First-principles data

According to DFT-r2SCAN, a (100)-oriented tetragonal PtZn$_5$Zr surface (#123) (half a layer of Zn termination above ZrPtZn$_2$) has an outer atoms move out from slab middle (Zn) of -0.31 Å.
At the DFT-r2SCAN level, a (10$\bar{1}$)-oriented monoclinic S$_6$Sc$_5$ surface (#12) (S6Sc5 termination above S6Sc5) shows an outer atoms move out from slab middle (Sc) of -0.18 Å.